Computed values

Crystal & System & Method & Remark & Result \\
\hline
amorphous InGaZnO4 & O atom (bonded to 2 In and 1 Zn; 3.80 Å from the defect) at interstitial H (charge +1; as a hydroxyl; nearest metals Ga at 2.3 Å, Ga at 2.4 Å, Zn at 2.6 Å, Zn at 2.6 Å and Ga at 2.9 Å) & r2SCAN meta-GGA & such values missed their lab check; a learned potential made the glass & ¹⁷O quadrupolar coupling constant C_Q 3.53 MHz; EFG asymmetry parameter η 0.39 \\
non-crystalline In–Ga–Zn oxide with [In]:[Ga]:[Zn] = 4:2:3 & O atom (bonded to 2 In and 1 Zn; 2.38 Å from the defect) at an O vacancy holding one H (charge -1; as H on metal; the missing O was bonded to 3 In and 1 Zn; nearest metals In at 1.9 Å, In at 2.2 Å, In at 2.2 Å, In at 2.4 Å and Zn at 2.9 Å) & HSE06 on r2SCAN geometries & such values missed their lab check; a learned potential made the glass; it may ionize in a larger cell; metals trap two of the electrons, and in HSE06 such forms are almost never as stable as charge +1 & ¹⁷O quadrupolar coupling constant C_Q 5.34 MHz \\